First-principles data

We ran LAK with a full core hole on r2SCAN geometries on an O atom (neighbours Ga at 1.84 Å (which has 4 O), In at 2.20 Å (6 O), In at 2.32 Å (6 O), In at 2.40 Å (5 O)) in amorphous InGaZnO_x (In/Ga/Zn molar ratio 2/2/1) (defect-free, quenched sample 3, 1 eV broadening, energy scale calibrated to ZnO's measured peak) (remark: such values missed their lab check; a learned potential made the glass) and found that its O K-edge absorption threshold (taken at a cross-section of 0.25 Mb) is 531.73 eV, its O K-edge XAS centroid (528–548 eV) is 538.25 eV, its O K-edge XAS peak position (1st of 3 peaks) is 533.2 eV, its O K-edge absorption peak energy (2nd of 3 peaks) is 538.3 eV and its energy of the 3rd of 3 absorption maxima at the oxygen K edge is 544.8 eV. When CH3O/ε-TaN(10-11) (N-terminated surface) is calculated with rev-vdW-DF2 (remark: this method missed its lab check), the formation energy relative to CH4(g), H2O(g) and H2(g) is -1.16 eV. When ruthenium aluminide [No. 221] (in biaxial tension in (111), equal strains in the plane, free along its normal) is calculated with r2SCAN meta-GGA (remark: run without spin, though a magnetic state lies lower at the highest stress; past the first instability in r2SCAN), the stored elastic energy when biaxially strained by 22% is 1072.8 meV/atom and the stored elastic energy when biaxially strained by 24% is 1210.6 meV/atom. When gaseous Hf(NiPr2)(OMe)3 is calculated with PBE0-D3(BJ), the μ is 0.31 D, the HOMO level is -5.79 eV, the computed HOMO–LUMO gap is 5.55 eV, the ZPE is 834.9 kJ mol⁻¹, the molar entropy under standard conditions of pressure, 298 K is 665 J/(mol K) and the harmonic wavenumber of the most intense infrared absorption is 1226 cm^-1.